Simulation summary

Compound; Space group; Functional; Nearest neighbours (C–N) [Å]; Nearest neighbours (Al–N) [Å]; Nearest neighbours (Na–N) [Å]
NaAl(CN2)2; Pbcn; r²SCAN; 1.20; 2.00; 2.42